Calculated properties

[r2SCAN] PdLi2Si2 in I41/amd: highest zone-centre vibrational wavenumber excluding the longitudinal-optical (LO) shift = 502 cm-1, minimum optical vibrational frequency = 109 cm-1, root mean square phonon frequency ω_rms = 301 cm-1
[r2SCAN+rVV10] AuAgCl4 in C2/c: highest zone-centre vibrational wavenumber excluding the longitudinal-optical (LO) shift = 349 cm-1, frequency ω of the phonon with the highest Raman intensity = 327 cm-1, differential Raman cross-section per unit volume of the most intense peak above 50 cm⁻¹ = 14939.2 10⁻⁹ per cm and steradian, Raman efficiency summed over all non-longitudinal modes above 50 cm⁻¹ = 26950.6 10⁻⁹ per cm and steradian, Raman peak area ratio A_strongest/A_total for non-LO modes above 50 cm⁻¹ = 55 %
[r2SCAN+rVV10] SbF3 in Ama2: highest zone-centre vibrational wavenumber excluding the longitudinal-optical (LO) shift = 573 cm-1, position of the strongest Raman peak between 120 and 400 cm⁻¹ = 132 cm-1, scattering efficiency S of the strongest band at Raman shifts from 120 to 400 cm⁻¹ = 45.8 10⁻⁹ per cm and steradian, total Raman scattering efficiency in the 120–400 cm⁻¹ range (excluding LO modes) = 138.9 10⁻⁹ per cm and steradian, fraction of the full spectrum's integrated Raman intensity due to the strongest line from 120 to 400 cm⁻¹ = 8 %
[r2SCAN] NaLaMgTeO6 in R3: highest zone-centre vibrational wavenumber excluding the longitudinal-optical (LO) shift = 765 cm-1, frequency ω of the phonon with the highest Raman intensity = 765 cm-1, differential Raman cross-section per unit volume of the most intense peak above 50 cm⁻¹ = 170.6 10⁻⁹ per cm and steradian, Raman efficiency summed over all non-longitudinal modes above 50 cm⁻¹ = 391.1 10⁻⁹ per cm and steradian, Raman peak area ratio A_strongest/A_total for non-LO modes above 50 cm⁻¹ = 44 %